An interstitial hydrogen atom in zinc-blende indium(III) phosphide (charge 0, spin 1/2, about C3v symmetry, nucleus: H with 1 P at 1.46 Å, part of the defect, 4.48 Å from the atom with the most spin) was studied in r²SCAN on HSE06 geometries (remark: this charge is never the stable one), where its isotropic component of the ¹H hyperfine tensor equals 251 MHz, its axial component b of the ¹H hyperfine tensor (with A∥ = a + 2b) equals 0.77 MHz and its net unpaired spin inside the atomic Voronoi polyhedron equals 0.118 electrons.
Within DD-PBE0 on HSE06 geometries, the hydrogen–vacancy complex (H(i)–V(O)) in zircon-type ZrSiO4 (charge 0, spin 1/2, about Cs symmetry, nucleus: H with 1 Si at 1.47 Å and 1 Zr at 2.36 Å, part of the defect, 2.81 Å from the atom with the most spin) (remark: this charge is never the stable one) is found to have an isotropic component of the ¹H hyperfine tensor of -4.63 MHz, an axial component b of the ¹H hyperfine tensor (with A∥ = a + 2b) of 10.4 MHz and a net unpaired spin inside the atomic Voronoi polyhedron of 0.140 electrons.
The hydrogen–aluminum complex (H(i)–Al(Si)) in hafnon (hafnium orthosilicate) (charge +1, spin 1/2, about C1 symmetry, nucleus: H with 1 O at 0.98 Å and 1 Hf at 2.51 Å, part of the defect, 2.52 Å from the atom with the most spin) was studied in PBEsol on HSE06 geometries, where its isotropic component of the ¹H hyperfine tensor equals 0.89 MHz, its axial component b of the ¹H hyperfine tensor (with A∥ = a + 2b) equals 2.00 MHz and its net unpaired spin inside the atomic Voronoi polyhedron equals 0.001 electrons.